Calculations on AgAlSTe in I212121 with r2SCAN + SOC yield a spin-orbit-induced spin splitting in the valence band of 0.00 meV, a spin-splitting coefficient αVB of 0.18 eV Å and an energy separation of the spin-split conduction bands of 0.00 meV. With r2SCAN + SOC, we obtain for N3PZr in C2/c a spin-orbit-induced spin splitting in the valence band of 0.00 meV, a spin-splitting coefficient αVB of 0.00 eV Å, an energy separation of the spin-split conduction bands of 0.00 meV and a conduction-band spin-splitting coefficient α of 0.00 eV Å. With r2SCAN + SOC, we obtain for AsCl5Fr2 in I4mm a spin-orbit-induced spin splitting in the valence band of 0.00 meV and an energy separation of the spin-split conduction bands of 1 meV. Calculations on BaInLiSb2 in I-4m2 with r2SCAN + SOC yield a spin-orbit-induced spin splitting in the valence band of 40 meV, a spin-splitting coefficient αVB of 0.77 eV Å and an energy separation of the spin-split conduction bands of 23 meV. With r2SCAN + SOC, we obtain for As2Cs2LuNa in Ibam a spin-orbit-induced spin splitting in the valence band of 0.00 meV, a spin-splitting coefficient αVB of 0.00 eV Å, an energy separation of the spin-split conduction bands of 0.00 meV and a conduction-band spin-splitting coefficient α of 0.00 eV Å. Calculations on TiO(SO4)·H2O in P212121 with r2SCAN + SOC yield a spin-orbit-induced spin splitting in the valence band of 0.00 meV and an energy separation of the spin-split conduction bands of 6 meV. With r2SCAN + SOC, we obtain for B2BiHO5 in P31 a spin-orbit-induced spin splitting in the valence band of 0.00 meV and an energy separation of the spin-split conduction bands of 430 meV. With r2SCAN + SOC, we obtain for Mg7Si8O22(O2) in C2/m a spin-orbit-induced spin splitting in the valence band of 0.00 meV, a spin-splitting coefficient αVB of 0.00 eV Å, an energy separation of the spin-split conduction bands of 0.00 meV and a conduction-band spin-splitting coefficient α of 0.00 eV Å. Calculations on C23H28N2O5 in C2 with r2SCAN + SOC yield a spin-orbit-induced spin splitting in the valence band of 0.00 meV and an energy separation of the spin-split conduction bands of 0.00 meV. With r2SCAN + SOC, we obtain for Na2HgCl4 in Cmmm a spin-orbit-induced spin splitting in the valence band of 0.00 meV, a spin-splitting coefficient αVB of 0.00 eV Å, an energy separation of the spin-split conduction bands of 0.00 meV and a conduction-band spin-splitting coefficient α of 0.00 eV Å. With r2SCAN + SOC, we obtain for Ba7Mo4N16Sr5 in P21 a spin-orbit-induced spin splitting in the valence band of 0.00 meV and an energy separation of the spin-split conduction bands of 1 meV. Calculations on GaS (gallium monosulfide) in R-3m with r2SCAN + SOC yield a spin-orbit-induced spin splitting in the valence band of 0.00 meV, a spin-splitting coefficient αVB of 0.00 eV Å, an energy separation of the spin-split conduction bands of 0.00 meV and a conduction-band spin-splitting coefficient α of 0.00 eV Å. With r2SCAN + SOC, we obtain for Cu3NbSTe3 in R3m a spin-orbit-induced spin splitting in the valence band of 11 meV, a spin-splitting coefficient αVB of 0.33 eV Å, an energy separation of the spin-split conduction bands of 0.00 meV and a conduction-band spin-splitting coefficient α of 0.10 eV Å. With r2SCAN + SOC, we obtain for Br5GeK2Li in Cmc21 a spin-orbit-induced spin splitting in the valence band of 0.00 meV and an energy separation of the spin-split conduction bands of 0.00 meV. Calculations on NaO3RbTi in C2/c with r2SCAN + SOC yield a spin-orbit-induced spin splitting in the valence band of 0.00 meV, a spin-splitting coefficient αVB of 0.00 eV Å, an energy separation of the spin-split conduction bands of 0.00 meV and a conduction-band spin-splitting coefficient α of 0.00 eV Å. Calculations on In2MoO8Sn in Cmmm with r2SCAN + SOC yield a spin-orbit-induced spin splitting in the valence band of 0.00 meV, a spin-splitting coefficient αVB of 0.00 eV Å, an energy separation of the spin-split conduction bands of 0.00 meV and a conduction-band spin-splitting coefficient α of 0.00 eV Å. With r2SCAN + SOC, we obtain for BNH3F3 in Pbca a spin-orbit-induced spin splitting in the valence band of 0.00 meV, a spin-splitting coefficient αVB of 0.00 eV Å, an energy separation of the spin-split conduction bands of 0.00 meV and a conduction-band spin-splitting coefficient α of 0.00 eV Å. Calculations on S3SiSr in C2/m with r2SCAN + SOC yield a spin-orbit-induced spin splitting in the valence band of 0.00 meV, a spin-splitting coefficient αVB of 0.00 eV Å, an energy separation of the spin-split conduction bands of 0.00 meV and a conduction-band spin-splitting coefficient α of 0.00 eV Å. With r2SCAN + SOC, we obtain for Ba2NpO6Tl in C2/m a spin-orbit-induced spin splitting in the valence band of 0.00 meV, a spin-splitting coefficient αVB of 0.00 eV Å, an energy separation of the spin-split conduction bands of 0.00 meV and a conduction-band spin-splitting coefficient α of 0.00 eV Å. Calculations on AcGaO5Ti in C2/c with r2SCAN + SOC yield a spin-orbit-induced spin splitting in the valence band of 0.00 meV, a spin-splitting coefficient αVB of 0.00 eV Å, an energy separation of the spin-split conduction bands of 0.00 meV and a conduction-band spin-splitting coefficient α of 0.00 eV Å. With r2SCAN + SOC, we obtain for C8H8BrN3O2S in P-1 a spin-orbit-induced spin splitting in the valence band of 0.00 meV, a spin-splitting coefficient αVB of 0.00 eV Å, an energy separation of the spin-split conduction bands of 0.00 meV and a conduction-band spin-splitting coefficient α of 0.00 eV Å. With r2SCAN + SOC, we obtain for HfNBr (hafnium nitride bromide) in Pmmn a spin-orbit-induced spin splitting in the valence band of 0.00 meV, a spin-splitting coefficient αVB of 0.00 eV Å, an energy separation of the spin-split conduction bands of 0.00 meV and a conduction-band spin-splitting coefficient α of 0.00 eV Å. Calculations on AcBS3 in Pna21 with r2SCAN + SOC yield a spin-orbit-induced spin splitting in the valence band of 3 meV, a spin-splitting coefficient αVB of 0.09 eV Å and an energy separation of the spin-split conduction bands of 30 meV. With r2SCAN + SOC, we obtain for RbBaPS4 in Pnma a spin-orbit-induced spin splitting in the valence band of 0.00 meV, a spin-splitting coefficient αVB of 0.00 eV Å, an energy separation of the spin-split conduction bands of 0.00 meV and a conduction-band spin-splitting coefficient α of 0.00 eV Å.